Calculated properties

| compound | space group | system | theory | calculated band gap [eV] |
|---|---|---|---|---|
| tetragonal intermetallic MnPtNi₂ | P4/mmm, no. 123 | same cell size and shape as MnPtPd₂ | PBEsol+SOC | 0.0 |
| Ba2Si3O8 | C2/m | - | vdW-DF | 3.6 |